With SG4, we obtain for Sr3CaSO3 (space group Pm-3m, no. 221) a hole effective mass m_h* harmonically averaged over directions of 0.706 m_0, a Hill-averaged shear modulus G_H of 49.98 GPa, a Hill-averaged Young's modulus of 122.5 GPa, an elastic stiffness constant C11 of 157.2 GPa, an elastic stiffness constant C12 of 32.86 GPa and an elastic stiffness constant C44 of 43.18 GPa.